Simulation summary

RPBE+D4 predicts that Cl substituting for Si at the coincidence interface of B20 CoSi(001) with two sheets of graphene (one solute atom per 0.77 nm², matched at 4:15 surface cells, rotated by 15°, graphene strained by 0.8% and -3%) (remark: the same calculation in r2SCAN missed its lab check; an idealized interface, with no sites tried inside the graphene; the interface was relaxed in a higher electronic state; the host has moments that may be an artifact) has a Rice-Wang change in work of separation per solute atom, solute on the CoSi fracture surface (negative if embrittling) of -0.77 eV. optB88-vdW//rev-vdW-DF2 gives the reaction Ru(chd)(CO)3* → Ru(chd)(CO)2* + CO* on Ru(10-15) precovered with 5.9 O per nm² (1.69 nm² cell, chd: 1,3-cyclohexadiene) (remark: the same calculation in rev-vdW-DF2 missed its lab check on clean surfaces' barriers; the layer rearranges into a higher form than its reference, and a lower one may exist; the search may have missed a lower arrangement of the layer; it binds differently on the clean surface) a difference in gas-referenced transition-state energy between the covered and clean surfaces (covered − clean) of 1.20 eV. r2SCAN+rVV10 gives SiF4 adsorbed on GaN(0001), with OH on three in four of the top Ga atoms and H2O on the rest (coverage 0.95 per nm², intact) (remark: not checked against measurements; the slab has an unscreened polarization field; the surface is metastable, as it has a lower form; a bond of the surface opens) an adsorption energy (negative if bound) of -1.06 eV. r2SCAN with semicore states predicts that a Ga atom (bonded to 6 O at 1.86 to 2.15 Å) in amorphous InGaO_x (In/Ga = 1/5) (non-defective cell, melt-quench realization 7) (remark: such values missed their lab check; a learned potential made the glass) has a C_Q(⁷¹Ga) of -27.4 MHz. r2SCAN ΔSCF on r2SCAN+rVV10 geometries predicts that a Ru atom (bonded to 9 C, and to Al of the surface) of intact adsorbed Ru(EtCp)2 on bare, unpassivated (10-10) AlN (at a coverage of 0.59/nm²) (remark: its lab check passed, but had no case like this; partly dissociated, with a bond stretched by over 18%; its calibration, in a metal, may not carry over; less sure for a transition metal in a compound) has an EB(Ru 3d5/2) (adsorbate-free surface E_vac = 0, calibrated to one experimental line) of 285.03 eV. r²SCAN predicts that F diffusion along the Σ11 (332)[1-10] symmetric tilt grain boundary in bcc W (remark: this method missed its lab check) has an Em of interstitial F along [1-10] of 2.48 eV and an Em of interstitial F along [11-3] of 1.06 eV. HSE predicts that Au on Al's site in Ga3AlP4 [P-43m] (an ordered alloy, with the pure elements as reservoirs) (remark: not checked against measurements) has a formation energy with the Fermi level at midgap of 2.87 eV, a preferred defect charge q with the electron chemical potential at mid-gap of -1 e, a formation energy in the +1 charge state with the Fermi level at the valence band maximum of 3.03 eV, a formation energy in the 0 charge state with the Fermi level at the valence band maximum of 3.24 eV, a formation energy in the -1 charge state with the Fermi level at the valence band maximum of 4.01 eV and a formation energy in the -2 charge state with the Fermi level at the valence band maximum of 5.17 eV. PBEsol ΔSCF on r2SCAN+rVV10 geometries predicts that a Si atom (bonded to 4 O, and to N of the surface) of intact adsorbed Si(OEt)4 on bare, unpassivated (100) TiN (at a coverage of 0.86/nm²) (remark: not checked against measurements; the hole is probably overscreened in this small cell) has a core-level Si 2p3/2 binding-energy shift (relative to Si bonded to 4 O in gaseous Si(OEt)4, after adding the adsorbate-free surface's work function) of -1.63 eV.